Computed values

1. BiPdTeO$_6$ in No. 163: r²SCAN hole mass (in the ab plane) 4.3 m_e, hole mass (along c) 22 m_e